DFT results

La2TeSeO6F2 (space group P1) | r2SCAN+D4 | mean electronic relative permittivity: 2.964 | long-wavelength refractive index (mean over directions): 1.722
Rb2SnCl4Br2 (space group I4/mmm) | PET-MAD-S 1.6+D3(BJ) (machine-learned potential) | elastic constant C44: 12.60 GPa | Poisson's ratio (Hill average): 0.275 | longitudinal speed of sound in a polycrystal: 2.783 km/s | transverse speed of sound in a polycrystal: 1.550 km/s | elastic Debye temperature: 165.7 K
BaRuAsO6 (space group P312) | LDA (VWN) (remark: not the ground state) | net moment: 0.3 μB/atom
Sc2SeS (space group R3m) | hybrid DFT (HSE06) | energy of formation: -1.9 eV/atom